* Rh(001) on Li2O(111) (antifluorite structure): r2SCAN+rVV10 with HSE06 band edges φ_Bn 4.17 eV
* orthorhombic Ru2Si(010) on top of tetragonal Ba4As2O(001): r2SCAN+rVV10 with HSE06 band edges (remark: this method failed a lab check: a barrier's change between two metals on one substrate) φ_Bn -0.27 eV, φ_Bp 1.40 eV
* In(101) on HfSiO4(100): r2SCAN+rVV10 with HSE06 band edges φ_Bn 2.23 eV
* Pnma SrCaGe(001) on C2/c Nb2O5(100): r2SCAN+rVV10 ideal work of separation (W_sep) 1.54 J/m², d_min (film–substrate) 2.28 angstrom, interface dipole potential -2.46 eV